| formula | case | method | remark | etch product desorption energy [eV] |
|---|---|---|---|---|
| pristine hexagonal La2O3(0001) | reaction LaCl3(CO)* + 3 H* (on O) → La vacancy holding 3 H + LaCl3(CO)(g) at a top La atom (originally bonded to 6 O), 1.20 nm² surface cell | ωB97M-V//r2SCAN+rVV10 | not checked against measurements; a state may be metastable | 5.19 |
| (11-20)-oriented α-AlF3 | reaction Al(Me2amd)3* → Al vacancy + Al(Me2amd)3(g) (Me2amd = N,N'-dimethylacetamidinate) at a top Al atom (originally bonded to 5 F), 1.39 nm² surface cell | RPBE//r2SCAN+rVV10 | not checked against measurements; a state may be metastable | -0.61 |